Calculated properties

a single Co adatom on Ta(110) with Cu in a quarter of its top layer was studied in r2SCAN+rVV10 (remark: functionals disagree on its spin; the added element's arrangement is assumed), where its distance to the closest Ta atom at the transition state for the easiest surface hop equals 2.42 angstrom, its Δz from the clean surface's topmost atom, at the saddle point of the hop with the lowest activation energy equals 1.87 angstrom, its Bader charge at the transition state of the lowest-barrier hop equals -0.40 e and its magnitude of the adatom's Hirshfeld magnetic moment (spin only) at the easiest hop's transition state equals 1.85 Bohr magnetons.